Simulation summary

NaLiHfO3 (space group #15) by r2SCAN → DOS effective mass m_d* of the conduction band 0.95 m0, effective DOS N_c (T = 300 K) 2.3e+19 cm^-3, energy of the next conduction band above the lowest one 0.74 eV, hole effective mass m_p* 2.3 m0, m*_DOS,h 2.6 m0, VB effective density of states at 300 K 1e+20 cm^-3
RbAuI2 (space group #166) by r²SCAN+rVV10 → DOS effective mass m_d* of the conduction band 0.58 m0, effective DOS N_c (T = 300 K) 1.1e+19 cm^-3, energy of the next conduction band above the lowest one 2.02 eV, hole effective mass m_p* 1.9 m0, m*_DOS,h 3.8 m0, VB effective density of states at 300 K 1.9e+20 cm^-3
KNaWO2F4 (space group #129) by r2SCAN → DOS effective mass m_d* of the conduction band 15 m0, effective DOS N_c (T = 300 K) 1.5e+21 cm^-3, energy of the next conduction band above the lowest one 0.00 eV, hole effective mass m_p* 6.3 m0, m*_DOS,h 10 m0, VB effective density of states at 300 K 8.1e+20 cm^-3
CoGa2GeO6 (space group #15) by r²SCAN+U → DOS effective mass m_d* of the conduction band 0.29 m0, effective DOS N_c (T = 300 K) 4e+18 cm^-3, energy of the next same-spin conduction band above the lowest conduction band 1.44 eV, hole effective mass m_p* 24 m0, m*_DOS,h 13 m0, VB effective density of states at 300 K 1.2e+21 cm^-3